When SnCa2Ge2 (space group P4/mbm) is calculated with r²SCAN, the product of resistivity and electron mean free path along the least favourable axis is 25.6 ×10⁻¹⁶ Ω m².